Computed values

DFT (r2SCAN) predicts that Sr2MgIn3 in Cm has an a-axis length of 11.84 Å, a b-axis length of 5.046 Å, a c-axis length of 8.195 Å, a density ρ of 5.004 g/cm3, a ⟨d_NN⟩ of 3.123 Å and a lattice parameter β (conventional cell) of 132.5 degrees. hybrid DFT (HSE06) gives TlInZnSiTe4 in I222 (+0.5% uniaxial strain along [100]) a calculated E_g (direct) of 0.619 eV, an elastic strain energy of 0.135 meV per atom and a uniaxial stress (tension positive) of 0.276 GPa. DFT (LDA) predicts that ilmenite SnCdO3 in R-3, No. 148 (biaxially strained by -2.4% in the (10-10) plane) has a cell volume per atom of 12.3 Å³ per atom. DFT (PBEsol) gives AsNO in I212121 (remark: without LO-TO splitting) a highest-frequency Γ mode without LO–TO splitting of 938 cm⁻¹. DFT (r2SCAN) gives Zn3YMg2 in P4/mmm, No. 123 a cell volume per atom of 18.9 Å³ per atom. BEEF-vdW gives Ge3SSeTe4 in P3m1, No. 156 (remark: doubtful: it relaxed to a cell whose proportions differ from the given one's by over 8%) a cell volume per atom of 29.5 Å³ per atom. MACE-MPA-0 (machine-learned potential) predicts that Ni3InN in Pm-3m has a ΔE_f of -0.10 eV per atom. DFT (PBEsol) gives NbHf2LaO8 in I-4, No. 82 (remark: doubtful: the cell is unstable against strain in DFT) an elastic stiffness constant C11 of 275.7 GPa, an elastic stiffness constant C12 of 103.1 GPa, an elastic stiffness constant C13 of 104.9 GPa, an elastic stiffness constant C33 of 238.7 GPa and an elastic stiffness constant C44 of 22.64 GPa. DFT (r2SCAN) gives CuAu4 in I4/mmm, No. 139 an a-axis length of 2.881 Å, a c-axis length of 19.68 Å, a density ρ of 17.31 g/cm3 and a ⟨d_NN⟩ of 2.759 Å. CAM-B3LYP+SOC predicts that PtN2O2 in R-3m, No. 166 has a calculated E_g (direct) of 7.232 eV. HSE06+D3 predicts that TiAs2O6F2 in P-3m1, No. 164 has a cell volume per atom of 14.2 Å³ per atom. PET-OMat-S (machine-learned potential) gives Ir4Sc2Mg2B in I4/mmm, No. 139 a G_Hill of 59.06 GPa, a VRH-averaged elastic modulus E of 156.4 GPa, an elastic stiffness constant C11 of 280.9 GPa, an elastic stiffness constant C12 of 64.06 GPa, an elastic stiffness constant C13 of 102.7 GPa and an elastic stiffness constant C33 of 232.3 GPa. DFT (PBEsol) predicts that CuAuSrSi2 in I-4m2, No. 119 has an ab-plane ρ × λ of 15.26 10⁻¹⁶ Ω m², a ρ_0 × λ (∥ c) of 10.97 10⁻¹⁶ Ω m², a Poisson's ratio ν_H in the Hill approximation of 0.268, a longitudinal wave velocity of the polycrystalline aggregate of 4.782 km s⁻¹, a v_t (polycrystal) of 2.693 km s⁻¹ and an elastic Debye temperature θ_D of 339.6 K. DFT (r2SCAN) gives RhLiNa2Cl6 in R3, No. 146 (+0.8% strain applied along the [0001] axis) a lowest optical-branch frequency at the BZ center (negative for an imaginary mode) of 67.16 cm⁻¹, a relative permittivity ε_r (electronic contribution, averaged over directions) of 2.933, an isotropically averaged refractive index n(λ → ∞) of 1.712 and a signed birefringence (n_ε − n_ω) of -0.121. DFT (PBEsol) predicts that Ga5N3As2 in R3m, No. 160 has a cell volume per atom of 15.4 Å³ per atom. MACE-MPA-0 (machine-learned potential) predicts that ScNi4Ga in Cmmm has a bulk elastic modulus of 147 GPa. PET-OMat-S (machine-learned potential) gives AuBa in R-3m, No. 166 a lowest optical-branch frequency at the BZ center (negative for an imaginary mode) of 34.68 cm⁻¹. PET-OMat-S (machine-learned potential) gives Li9NS3 in Pm-3m a ΔE_f of -1.07 eV per atom. DFT (PBEsol) gives Nb4Hf in C2/m, No. 12 a bulk elastic modulus of 163 GPa. DFT (PBEsol) predicts that Sn2GePb5 in P3m1 has a cell volume per atom of 37.1 Å³ per atom. SCAN gives ZnHg2PbTeS3 in Pmm2, No. 25 (remark: doubtful: it includes the strain energy of another functional's geometry) a ΔE_f of -0.38 eV per atom. DFT (r2SCAN) predicts that Ba2OTe in P4/nmm, No. 129 ([001]–[100] shear strain: +4.5%) has an elastic strain energy of 2.314 meV per atom and a σ_shear of 0.510 GPa. DFT (r2SCAN) predicts that InTa3B in Pm-3m, No. 221 has a density ρ of 13.21 g/cm3, a ⟨d_NN⟩ of 2.371 Å, an a-axis length of 4.379 Å and an average nearest-neighbor distance at the 2-coordinate Ta site of 2.190 Å. HISS gives Sc6Bi2SbS3 in C2/m an average DOS within approximately ±0.4 eV of the Fermi level of 0.356 states/eV per atom.